compound; system; functional; length of the Nb–C bond that is cleaved in the reaction [Å]; Mayer bond order (MBO) of the Nb–C bond cleaved during the reaction; Nb-Si internuclear distance for the bond formed in going from reactants to products [Å]; Nb–Si Mayer BO (bond made in the reaction); Si-C internuclear distance for the bond formed in going from reactants to products [Å]; Si–C Mayer BO (bond made in the reaction)
the reactant complex of the gas-phase insertion Nb(CH3)3Cl2 + SiCl2 → Nb(SiCl2CH3)(CH3)2Cl2; singlet; ωB97X-D3(BJ); 2.13; 1.15; 3.76; 0.04; 4.03; 0.00